Calculated properties

Calculations on V_O near the Al$_{2}$SiO$_{5}$/GaN(0001) interface (0.8 Å into amorphous Al$_{2}$SiO$_{5}$ from interface 1, Ga face (0001) of GaN against Al$_{2}$SiO$_{5}$, site bonded to 2 Al + 1 Ga) with TASK (remark: one site in one model; a lower structure may be missing; the same calculation in HSE06 missed its lab check) yield an effective U for charge state +1 of 0.34 eV. With LAK on r2SCAN geometries, we obtain for a Zn atom (bonded to 4 O; 3.65 Å from the defect) at an O vacancy holding two H (charge +2; as one H on metal and a hydroxyl; the missing O was bonded to 1 In, 1 Ga and 1 Zn; nearest metals Ga at 2.1 Å, Zn at 2.2 Å, In at 2.7 Å, Ga at 2.8 Å and Zn at 3.1 Å) in a-In–Ga–Zn–O with cation ratio In:Ga:Zn = 1:4:1 (remark: such values missed their lab check; a learned potential made the glass) a C_Q(⁶⁷Zn) of 22.5 MHz. Calculations on the aqueous cleavage of the Si-O bond of Si(CH2Cl)(CH3)2-OSiH3 (a cluster model of a silylated oxide or low-k film) by H3PO4 (3 further explicit waters, etchant at 1 mol/L, direct path with no adduct) with LC-ωPBE-D3(BJ)/SMD//B3LYP-D4 (remark: this method missed its lab check) yield a ΔG$_{RC}$ relative to isolated reactants (T = 25 °C) of 29.6 kJ/mol, a relative free energy of the TS (Si-O formation, Si-O cleavage and 3 H transfers, separated reactants = 0, 25 °C) of 102.9 kJ/mol and a free energy of the product complex with respect to the isolated reactants at 25 °C of 16.9 kJ/mol. With r2SCAN+rVV10, we obtain for a surface Hf atom (bonded to 5 O, and to F of the adsorbate; 1.0 Å below the adsorbate-free surface's top heavy atom) beside the adsorbed product of the step WF5* → WF4* + F* (earlier: WF6 dissociates at its bond to F) on clean (-111)-oriented monoclinic HfO$_{2}$ surface (surface coverage 0.76 nm⁻²) (remark: the product may have lower forms) a length of the shortest hafnium–oxygen bond of 1.97 Å, a distance from Hf to its farthest bonded O neighbor of 2.17 Å and a Hf–F bond length to the adsorbate of 2.14 Å. With rev-vdW-DF2, we obtain for the ALD surface step MoO$_{2}$I$_{2}$* + H* → MoO$_{2}$I* + HI* on Mo(321) with 10.8 nm⁻² of preadsorbed H (lateral cell area: 1.11 nm²) (remark: this method missed its lab check on clean surfaces' barriers; the layer rearranges into a higher form than its reference, and a lower one may exist; it may split as it lands; the path's real top is probably higher; only an estimate, as no saddle converged) a barrier height from the separately adsorbed reactants of 2.21 eV. Calculations on the gas-phase reaction Mg(OtBu)2 + NH3 → Mg(NH2)(OtBu) + tBuOH with transition-state theory on ωB97M(2)//PBE0-D3(BJ) (remark: not checked against measurements; the saddle lies below the separated products; the reactants first form a complex; the barrier from the reactants' complex may be much higher) yield a log10(k′/s⁻¹), with k′ the pseudo-first-order rate constant at 100 Pa co-reactant and 200 °C of 2.9, a log10(k′/s⁻¹), with k′ the pseudo-first-order rate constant at 100 Pa co-reactant and 300 °C of 4.1 and a log10(k′/s⁻¹), with k′ the pseudo-first-order rate constant at 100 Pa co-reactant and 400 °C of 4.9. With harmonic transition-state theory on rev-vdW-DF2, we obtain for the reaction NH3* → NH2* + H* on Rh(111) precovered with 1.9 (EtCp) per nm² (1.57 nm² cell) (remark: this method missed its lab check on clean surfaces' barriers) a log₁₀ of the forward rate constant k$_{f}$ (s⁻¹) at 200 °C of 3.6, a log₁₀ of the forward rate constant k$_{f}$ (s⁻¹) at 300 °C of 5.2, a log₁₀ of the forward rate constant k$_{f}$ (s⁻¹) at 400 °C of 6.4, a log10 of the site-normalized backward rate constant in s⁻¹ at unit coverages, 300 °C of 4.6 and a base-10 logarithm of the reaction probability per incident gas molecule at 300 °C, if not blocked by the layer of -5.1. With harmonic transition-state theory on RPBE//rev-vdW-DF2, we obtain for the bond-breaking step that turns adsorbed SiH$_{3}$Cl into adsorbed SiH$_{2}$Cl plus hydrogen adatom on Si/Ti-terminated Ti$_{5}$Si$_{3}$(0001) (remark: the program warned about an electronic state; the saddle has no imaginary mode on a rigid slab; the barrier may be too low, as DFT didn't follow the whole path; it probably has a faster way to split) a log₁₀ of the forward rate constant k$_{f}$ (s⁻¹) at 200 °C of 9.3, a log₁₀ of the forward rate constant k$_{f}$ (s⁻¹) at 300 °C of 10.0, a log₁₀ of the forward rate constant k$_{f}$ (s⁻¹) at 400 °C of 10.4 and a log10 of the site-normalized backward rate constant in s⁻¹ at unit coverages, 300 °C of 1.2. With LAK on r2SCAN geometries, we obtain for a Zn atom (neighbours O at 1.96, 1.99 and 2.04 Å; H at 1.60 Å; nearest metal In at 3.06 Å; 1.6 Å from the defect) at an O vacancy holding one H (charge -1; as H on metal; the missing O was bonded to 2 In and 2 Zn; nearest metals Zn at 1.7 Å, In at 2.2 Å, Zn at 2.3 Å, In at 2.6 Å and Zn at 3.7 Å) in a-In–Ga–Zn–O with cation ratio In:Ga:Zn = 3:1:1 (remark: such values missed their lab check; a learned potential made the glass; it may ionize in a larger cell; metals trap two of the electrons, and in HSE06 such forms are almost never as stable as charge +1; the sign means little, as η is near 1) a C_Q(⁶⁷Zn) of 19.8 MHz and an electric field gradient asymmetry parameter of 0.98. With HSE06, we obtain for the complex formed by F substituting for O and Ti substituting for Hf in HfZrO$_{4}$ (space group Pc, No. 7) (polar orthorhombic phase, Hf and Zr in alternate (001) planes, charge +2, spin 1/2, on the O site with 1 Hf and 2 Zr at a mean 2.11 Å, about C1 symmetry, nucleus: O with 1 Ti at 1.88 Å, 1 Zr at 2.28 Å and 1 Hf at 2.53 Å, 2.22 Å from the atom with the most spin) an atomic p spin population ρ$_{p}$ (PAW sphere) of 0.343 electrons. With r2SCAN ΔSCF on HSE06 geometries, we obtain for an N atom (bonded to 2 Al at 1.83 to 1.99 Å and 2 Ga at 1.90 to 1.91 Å; 4.6 Å from the defect's centre; 1.3 Å into the Al0.25Ga0.75N from the interface at the N face (000-1) of Al0.25Ga0.75N) at an N vacancy (charge +1; 5.8 Å into the Al0.25Ga0.75N from the interface at the N face (000-1) of Al0.25Ga0.75N) in a stack of Si3N4 on the polar faces of Al0.25Ga0.75N (remark: atoms' shifts narrowly missed their lab check; one small model of the interface) a shift in the nitrogen 1s core-electron binding energy from its mean inside the pristine Al$_{0.25}$Ga$_{0.75}$N of 0.06 eV. Calculations on Si substituting for Ga in ZnInGaO$_{4}$ (space group R3m, No. 160) (modeled as ordered, charge state q = +1) with HSE06 (partly with r2SCAN force constants) + T-matrix (remark: not checked against measurements; the defect's scattering is probably a little low; a charged defect's resonance can depend on the cell's size; the real, disordered material conducts heat much less well) yield a lowest phonon resonance frequency (sharp or broad resonance) in the scattering phase shifts of 5.5 THz. Calculations on a Zn atom (bonded to 4 O; 3.89 Å from the defect) at two interstitial H from a split H2 (charge 0; as one H on metal and a hydroxyl; the metals nearest to either H are Zn at 1.6 Å, Zn at 2.4 Å, Zn at 2.5 Å, In at 2.6 Å and In at 2.7 Å) in amorphous indium zinc oxide with an atomic In:Zn ratio of 1:5 with r2SCAN (remark: such values missed their lab check; a learned potential made the glass; includes a lasting rearrangement of the glass; the sign means little, as η is near 1) yield a C_Q(⁶⁷Zn) of 12.2 MHz and an electric field gradient asymmetry parameter of 0.91. Calculations on the aqueous-phase reaction SiF$_{3}$-Si(GeH$_{3}$)$_{3}$ + OH⁻ (Si–Si cleavage, SiGe cluster model) (3 additional explicit water molecules, 1 M etchant, associative mechanism) with PBE0-D3(BJ)/SMD//B3LYP-D4 (remark: this method missed its lab check) yield a ΔG‡ of TS4 (H transfer) measured from the separated reactants at 25 °C of -34.0 kJ/mol and a free energy of the product complex with respect to the isolated reactants at 25 °C of -141.5 kJ/mol. Calculations on Cu on Ga's site in zinc-blende GaP (space group F-43m) (charge 0, spin 1, about C3v symmetry, nucleus: P with 1 Cu at 2.27 Å and 3 Ga at 2.34 Å, 2.27 Å from the atom with the most spin) with PBEsol on HSE06 geometries (remark: sensitive to the k-mesh; rough, as it's sensitive to the k-mesh; the isotropic part lacks core polarization; in a test radical the isotropic part was over 25% off the all-electron value) yield a ³¹P isotropic hyperfine interaction a$_{iso}$ of -2.00 MHz and an anisotropic part of the ³¹P hyperfine tensor, (A∥ − a$_{iso}$)/2 of -4.57 MHz. With RPBE, we obtain for a single Rh adatom on Ni(100) a minimum adatom–Ni distance in the ground-state adsorption geometry of 2.42 Å, an adsorption height at the most stable site, measured from the clean surface's topmost atom of 1.65 Å, a Bader charge at the most stable site of -0.19 e and an unsigned Hirshfeld spin moment of the adatom in its ground-state adsorption site of 1.15 μ_B.